First-principles data

At the LAK on r2SCAN geometries level, an O atom (bonded to 1 In and 2 Zn at 1.84 to 2.11 Å) in InGaZnO₄ (amorphous, low density, 5.53 g/cm³) (sample 3, generated by quenching, no defect introduced) (remark: such values missed their lab check; a learned potential made the glass) shows a quadrupole coupling C_Q of ¹⁷O of 3.97 MHz.
According to r2SCAN, an O atom (bonded to 3 In and 1 Zn; 2.65 Å from the defect) at an O vacancy holding two H (charge 0; as two H on metals; the missing O was bonded to 3 In and 1 Ga; nearest metals Ga at 1.9 Å, In at 2.3 Å, In at 2.3 Å, In at 2.4 Å and In at 3.5 Å) in amorphous In-Ga-Zn-O (In:Ga:Zn = 5:1:3) (remark: such values missed their lab check; a learned potential made the glass; the sign means little, as η is near 1) has a quadrupole coupling C_Q of ¹⁷O of 2.37 MHz and a field-gradient asymmetry η of 0.97.
According to LAK on r2SCAN geometries, an O atom (neighbours Zn at 1.95 Å (which has 4 O), Zn at 1.99 Å (4 O), Zn at 2.11 Å (5 O), In at 2.16 Å (6 O); 3.24 Å from the defect) at an O vacancy holding one H (charge +1; as H on metal; the missing O was bonded to 2 In and 2 Zn; nearest metals Zn at 2.2 Å, In at 2.2 Å, Zn at 2.6 Å, Zn at 2.6 Å and In at 2.7 Å) in amorphous In-Ga-Zn-O (In:Ga:Zn = 5:1:6) (remark: such values missed their lab check; a learned potential made the glass) has a quadrupole coupling C_Q of ¹⁷O of 3.22 MHz and a field-gradient asymmetry η of 0.61.
At the LAK on r2SCAN geometries level, an O atom (bonded to 3 In and 1 Ga; to 3 In without the defect; 2.63 Å from the defect) at interstitial H (charge -1; as H on metal; nearest metals In at 1.8 Å, In at 2.1 Å, In at 2.8 Å, In at 2.8 Å and In at 2.8 Å) in amorphous In-Ga-Zn-O (In:Ga:Zn = 10:1:1) (remark: such values missed their lab check; a learned potential made the glass; usually not the lowest form at this charge) shows a quadrupole coupling C_Q of ¹⁷O of -1.72 MHz.
According to HSE06 on r2SCAN geometries, an O atom (bonded to 3 In and 1 Ga; 3.76 Å from the defect) at interstitial H (charge -1; as a hydroxyl; nearest metals Ga at 2.5 Å, In at 2.6 Å, In at 2.8 Å, In at 2.9 Å and In at 3.0 Å) in amorphous In-Ga oxide (In:Ga = 1:1) (remark: such values missed their lab check; a learned potential made the glass; metals trap two of the electrons, and in HSE06 such forms are almost never as stable as charge +1; includes a lasting rearrangement of the glass) has a quadrupole coupling C_Q of ¹⁷O of -2.07 MHz.
According to HSE06 on r2SCAN geometries, an O atom (bonded to 2 In and 1 Zn at 1.95 to 2.15 Å) in amorphous In-Ga-Zn-O (In:Ga:Zn = 2:2:1) (sample 7, generated by quenching, no defect introduced) (remark: such values missed their lab check; a learned potential made the glass) has a quadrupole coupling C_Q of ¹⁷O of 6.53 MHz.
According to r2SCAN with semicore states, an O atom (bonded to 2 Ga and 1 Zn at 1.80 to 1.94 Å) in amorphous In-Ga-Zn-O (In:Ga:Zn = 1:2:1) (sample 2, generated by quenching, no defect introduced) (remark: such values missed their lab check; a learned potential made the glass) has a quadrupole coupling C_Q of ¹⁷O of 5.04 MHz.
According to r2SCAN, an O atom (bonded to 4 Zn; 3.02 Å from the defect) at interstitial H (charge -1; as a hydroxyl; nearest metals Zn at 2.5 Å, Zn at 2.6 Å, In at 2.7 Å, Ga at 3.0 Å and Zn at 3.0 Å) in amorphous In-Ga-Zn oxide (In:Ga:Zn = 1:3:6) (remark: such values missed their lab check; a learned potential made the glass; it may ionize in a larger cell; metals trap two of the electrons, and in HSE06 such forms are almost never as stable as charge +1; includes a lasting rearrangement of the glass) has a quadrupole coupling C_Q of ¹⁷O of -3.13 MHz and a field-gradient asymmetry η of 0.36.
At the r2SCAN with semicore states level, an O atom (bonded to 4 Zn at 1.96 to 2.24 Å) in amorphous oxide of In and Zn in the atomic ratio 1:2 (sample 2, generated by quenching, no defect introduced) (remark: such values missed their lab check; a learned potential made the glass) shows a quadrupole coupling C_Q of ¹⁷O of -2.87 MHz.
According to r2SCAN, an O atom (bonded to 4 In; 3.01 Å from the defect) at an O vacancy holding one H (charge +1; as H on metal; the missing O was bonded to 3 In and 1 Ga; nearest metals In at 2.1 Å, Ga at 2.2 Å, In at 2.3 Å, In at 2.7 Å and Zn at 3.0 Å) in amorphous In-Ga-Zn-O (In:Ga:Zn = 4:1:1) (remark: such values missed their lab check; a learned potential made the glass) has a quadrupole coupling C_Q of ¹⁷O of 3.03 MHz and a field-gradient asymmetry η of 0.87.
According to HSE06 on r2SCAN geometries, an O atom (bonded to 3 In and 1 Ga; 3.02 Å from the defect) at interstitial H (charge -1; as a hydroxyl; nearest metals Zn at 2.5 Å, In at 2.5 Å, In at 2.5 Å, In at 2.7 Å and Zn at 2.9 Å) in amorphous In-Ga-Zn oxide (In:Ga:Zn = 4:2:3) (remark: such values missed their lab check; a learned potential made the glass; it may ionize in a larger cell; metals trap two of the electrons, and in HSE06 such forms are almost never as stable as charge +1) has a quadrupole coupling C_Q of ¹⁷O of 2.30 MHz.
According to HSE06 on r2SCAN geometries, an O atom (bonded to 4 In; to 3 In without the defect; 2.70 Å from the defect) at interstitial H (charge -1; as H on metal; nearest metals In at 1.8 Å, In at 2.2 Å, In at 2.5 Å, In at 3.0 Å and In at 3.1 Å) in amorphous oxide of In and Ga in the atomic ratio 3:1 (remark: such values missed their lab check; a learned potential made the glass; usually not the lowest form at this charge) has a quadrupole coupling C_Q of ¹⁷O of -2.60 MHz.